{"compound": "SnSi7Ge8", "space_group": "Cm, No. 8", "system": "+2.4% biaxial strain in the (100) plane", "method": "MACE-MPA-0 (machine-learned potential)", "E(ε) − E(0) [meV/atom]": 11.14, "mean biaxial stress (tension positive) [GPa]": 3.147}